Simulation summary

At the r2SCAN ΔSCF on r2SCAN+rVV10 geometries level, a surface Zn atom (bonded to 4 O; 1.3 Å below the adsorbate-free surface's top heavy atom; one of 2 alike) beside intact adsorbed CO2 on hydroxyl-covered wurtzite-type ZnO(0001) bearing 5.6 bridge-bonded OH groups per square nanometer (coverage 0.92 per nm²) (remark: the slab has an unscreened polarization field; the slab's own field lowers the top's lines by roughly 0.2 eV against the substrate's; a bond of the surface opens) shows a Zn 2p3/2 binding energy shift relative to the substrate peak of 0.44 eV and an initial-state component of the Zn 2p3/2 binding energy shift with respect to the substrate line of 0.24 eV.
At the PBEsol level, the band of the antisymmetric deformation of CH3 bonded to O (2 modes per cell) at the reacting site after the step MeOH → OMe* + H* (MeOH dissociates at a bond to H) on Ru(0001) surface with a (2×2) overlayer of O in hcp hollows at 0.25 ML coverage (1.0 nm² cell) (remark: not checked against measurements; the product may have lower forms) shows an IR intensity per cell from the dynamic dipole normal to the surface of 0.0 km/mol.
At the RPBE//rev-vdW-DF2 level, the splitting of adsorbed CO into C and O adatoms on Al/Ru-terminated RuAl(110) shows a forward activation barrier from the adsorbed reactant of 2.13 eV and a transition-state energy relative to the gas-phase reactant of 0.23 eV.
According to harmonic transition-state theory on optB88-vdW//rev-vdW-DF2, the decomposition of Ni(PF₃)₄* to Ni(PF₃)₃* + PF₃* on H-covered Ni/Si-terminated NiSi(111) at 2.6 H/nm² (1.54 nm² cell) (remark: the same calculation in rev-vdW-DF2 missed its lab check on clean surfaces' barriers; may be too fast, as any rise to the separated fragments isn't counted) has a log10 of the forward rate coefficient in s⁻¹ at 200 °C of 2.1, a log10 of the forward rate coefficient in s⁻¹ at 300 °C of 4.1, a log10 of the forward rate coefficient in s⁻¹ at 400 °C of 5.6 and a log₁₀ of the reaction probability per gas-surface collision at 300 °C, without blocking by the layer of -6.9.
According to HSE06, H_i defect in amorphous In-Si oxide, cation ratio In:Si = 5:1 (155-atom sample no. 3) (remark: a learned potential made the glass; the activation energy is too high, to judge by measurements on In-Ga-Zn oxides) has a minimax barrier for long-range diffusion starting at the lowest-energy site, charge state +1 of 1.49 eV.
According to transition-state theory on r2SCAN+rVV10, an isolated Al adatom on strained Cu(100) (in-plane ε_xx = ε_yy = −3%) (remark: not checked against measurements; the prefactor is assumed, and may be tenfold off) has a rate constant k_ex(25 °C) per path for exchange with a surface atom of 0.017 s⁻¹, a rate constant k_ex(100 °C) per path for exchange with a surface atom of 14 s⁻¹, a rate constant k_ex(250 °C) per path for exchange with a surface atom of 31000 s⁻¹ and a rate constant k_ex(400 °C) per path for exchange with a surface atom of 2.2e+06 s⁻¹.
According to rev-vdW-DF2, the Co(PF₃)₃/Co(0001) adsorption system (remark: this method missed its lab check; a bond is so stretched that an adsorbate may be little more than its pieces; a ligand is bound by another atom than usual; some starts fell apart, so it may be short-lived) has a ΔE_form (ref. Co(s), HF(g), PH₃(g), H₂(g)) of -7.27 eV.
At the ωB97M-V/SMD//B3LYP-D4 with 12 explicit outer waters and a learned potential's vibrations level, the aqueous conversion of [CeF4(H2O)3]⁻ (capped trigonal prismatic, doublet) to [CeF4(H2O)4]⁻ (dodecahedral, doublet) (balanced by liquid water) (remark: not checked against measurements; unsure by about 10 kJ/mol) shows a Gibbs energy change under standard-state conditions at 25 °C of 9.0 kJ/mol.
According to HSE06 on r2SCAN+rVV10 geometries, wurtzite ZnS containing 41.7 at.% magnesium relative to total cations (stress-free, one quasi-random Zn28Mg20S48 cell) (remark: this method missed its lab check) has a calculated band gap E_g (counting any defect levels) of 3.9 eV.
At the BEEF-vdW on rescaled rev-vdW-DF2 geometries level, a single iridium atom substituted into the tungsten lattice 3.1 Å beneath the (100) face (remark: the same calculation in rev-vdW-DF2 missed its lab check on pure metals) shows a substitution energy E_sub (Ir on the W site, elemental solid reference states) of 0.95 eV and an energy of the impurity at this site relative to the same kind of site 4.6 Å deep (negative means more stable here) of 0.43 eV.
According to HSE06 on r2SCAN geometries, an O atom (bonded to 3 Ga at 1.83 to 1.92 Å) (the 2nd highest in coupling of 3 such) in a-GaZnO (Ga:Zn = 5:1) (defect-free, quenched sample 6) (remark: such values missed their lab check; a learned potential made the glass) has a ¹⁷O quadrupolar coupling constant C_Q of 5.59 MHz.
According to HSE06 on r2SCAN+rVV10 geometries, polar orthorhombic HfO₂ (space group Pca2_1) with 6.25% of the cations replaced by Y and 3.12% of the anions replaced by H (stress-free, one quasi-random Hf30Y2O62H2 cell, uniform polarization reversal through the tetragonal structure) (remark: not checked against measurements) has an energy barrier for polarization reversal of 73.2 meV per formula unit.